La2OSeF2 [R-3m], neutral O vacancy, O-rich by r2SCAN meta-GGA -> formation enthalpy 6.6 eV
Co3NiSi8 (cobalt nickel silicide) [Pm-3m], neutral Si-site vacancy (V_Si), Si-rich regime by r2SCAN meta-GGA -> formation enthalpy 2.4 eV
orthorhombic LuLaO3, neutral O-site vacancy (V_O), Wyckoff position 8d at (0.2, 0.56, 0.69), in the O-rich limit by r2SCAN meta-GGA -> formation enthalpy 6.9 eV
Ruddlesden-Popper TiSr2O4, neutral O-site vacancy (V_O), 4e (0, 0, 0.16), O-rich environment by r2SCAN meta-GGA -> formation enthalpy 5.5 eV